formula	space group	system	theory	remark	maximum zone-center phonon frequency (no LO-TO splitting) [cm^-1]	expt.
gray As	-	+2.4% biaxial strain in the (0001) plane, other dimensions held	PET-OMat-S+D3(BJ) (machine-learned potential)	without LO-TO splitting	244	unstrained As (R-3m): highest zone-centre phonon = 257 cm⁻¹ (A1g mode, crystalline As, Raman spectroscopy)
NiPt2Ta	I4/mmm	-	EAM (force field)	doubtful: it relaxed to a cell whose proportions differ from the given one's by over 8%; without LO-TO splitting	213	-
C12H10Cl2CdN2O4	P-1	-	SevenNet-l3i5+D3(BJ) (machine-learned potential)	without LO-TO splitting	3146	-
VHf2	C2/m	-	GGA-PBEsol	without LO-TO splitting	247	-
BiLiBa	P6_3/mmc	-	WC	without LO-TO splitting	333	-
PtRhMnMg	F-43m	-	HSEsol	without LO-TO splitting	313	-
Hg4P6N12O	I-43m	-	PET-OMat-S (machine-learned potential)	without LO-TO splitting	1108	-
AlAg2Ti	P4/mmm	-	r²SCAN	without LO-TO splitting	241	-
FeNb5	P4/mmm	-	PET-OMat-S (machine-learned potential)	without LO-TO splitting	237	-
W2N3Cl3	Pm	-	rVV10	without LO-TO splitting	810	-
C14H8ClNO2	P212121	at 1.5 GPa	rVV10	without LO-TO splitting	3155	-
NaSrSbCl6	P312	-	MACE-MPA-0+D3(BJ) (machine-learned potential)	without LO-TO splitting	243	-
V2CaSrO7	C2	-	GGA-PBEsol	without LO-TO splitting	908	-
Pt2Al3	P-3m1	-	PET-OMat-S (machine-learned potential)	without LO-TO splitting	343	-
Nb4CdGaC2	P-6m2	-	PET-MAD-S 1.6 (machine-learned potential)	without LO-TO splitting	607	-
Cr3Pt13	Amm2	-	PET-OMat-S (machine-learned potential)	not the ground state; without LO-TO splitting	210	-